magnesia (MgO), sodium atom occupying a magnesium lattice site (Na_{Mg}) / r2SCAN with HSE06 band edges + a polaron self-interaction correction (remark: such peaks were too low in GaN; this method missed its lab check on levels) / free-to-bound emission peak (radiative electron capture, initial q = 0): 4.26 eV
quartz (silicon dioxide) in P3_221, interstitial fluorine atom (F_{i}) / r2SCAN with HSE06 band edges (remark: a lower state may be missing; such peaks were too low in GaN) / free-to-bound emission peak (radiative electron capture, initial q = 0): 4.64 eV
HZO (HfZrO4) in P2_1, boron atom occupying a zirconium lattice site (B_{Zr}), atomically ordered alloy / r2SCAN with HSE06 band edges + a polaron self-interaction correction (remark: such peaks were too low in GaN; this method missed its lab check on levels) / free-to-bound emission peak (radiative electron capture, initial q = 0): 3.38 eV
rhombohedral yttrium oxyfluoride in R-3m, interstitial silicon atom (Si_{i}) / r2SCAN with HSE06 band edges (remark: a lower state may be missing; such peaks were too low in GaN) / PL peak position for radiative hole capture by the -2 charge state: 3.77 eV
zircon-type hafnium orthosilicate, phosphorus atom occupying a hafnium lattice site (P_{Hf}) / r2SCAN with HSE06 band edges (remark: such peaks were too low in GaN; this method missed its lab check on levels) / free-to-bound emission peak (radiative electron capture, initial q = +1): 2.11 eV
monoclinic zirconium dioxide in P2_1/c, tantalum atom occupying a zirconium lattice site (Ta_{Zr}) / r2SCAN with HSE06 band edges + a polaron self-interaction correction (remark: such peaks were too low in GaN; this method missed its lab check on levels) / PL peak position for radiative hole capture by the 0 charge state: 3.59 eV
cassiterite (stannic oxide), cadmium atom occupying a tin lattice site (Cd_{Sn}) / r2SCAN with HSE06 band edges (remark: such peaks were too low in GaN) / free-to-bound emission peak (radiative electron capture, initial q = 0): 1.01 eV
cubic diamond (carbon), substitutional niobium impurity (Nb_{C}) / r2SCAN with HSE06 band edges (remark: such peaks were too low in GaN) / free-to-bound emission peak (radiative electron capture, initial q = +1): 2.12 eV